Crystal	System	Functional	Remark	Calculated mean energy of the lowest minority-spin Ge p level in the gap (above the valence band edge) [eV]	Calculated bottom of the lowest minority-spin Ge p level in the gap (above the valence band edge) [eV]	Calculated top of the lowest minority-spin Ge p level in the gap (above the valence band edge) [eV]	Filling of the lowest minority-spin Ge p level in the gap [%]	Share on Ge of the lowest minority-spin Ge p level in the gap [%]
cubic BN (F-43m) doped with Ge on 1.56% of the N sites (1.3×10²¹ cm⁻³)	neutral dopant in a 3m configuration, repeated periodically, cell clamped at the dopant-free r2SCAN lattice, SO coupling ignored	TASK on r2SCAN geometries	not checked against measurements; another form is close in energy, and other methods may prefer it	1.94	1.75	2.19	100	35